Simulation summary

When an unsupported 1.11-nm-thick nanosheet with (111) faces, made of Ir (Fm-3m) (5 atomic layers, with 7.8 F atoms/nm² adsorbed in an ordered layer on the top face) is calculated with RPBE on rescaled r2SCAN geometries (remark: not checked against measurements), the fluorine adsorption energy ΔE_ads per adatom (referenced to ½ F₂, negative if favorable, without zero-point correction) is -2.14 eV.
We ran RPBE on rescaled r2SCAN geometries on an unsupported 0.72-nm-thick nanosheet with (100) faces, made of NiAl (Pm-3m) (5 atomic layers, both faces Al-terminated, with 6.1 F atoms/nm² adsorbed in an ordered layer on the top face) (remark: not checked against measurements) and found that its fluorine adsorption energy ΔE_ads per adatom (referenced to ½ F₂, negative if favorable, without zero-point correction) is -4.56 eV.
We ran PBEsol on rescaled r2SCAN geometries on an unsupported 1.1-nm-thick nanosheet with (100) faces, made of Mo (Im-3m) (7 atomic layers, with 10.1 F atoms/nm² adsorbed in an ordered layer on the top face) (remark: not checked against measurements) and found that its fluorine adsorption energy ΔE_ads per adatom (referenced to ½ F₂, negative if favorable, without zero-point correction) is -4.33 eV.